t-HfO2 by HSE06 → computed Eg 6.4 eV; vs expt.: HfO2 (phase not stated): band gap 5.6 eV
HgSn3 (space group P6_3/mmc, no. 194) by PBE+D3 → computed Eg 0.0 eV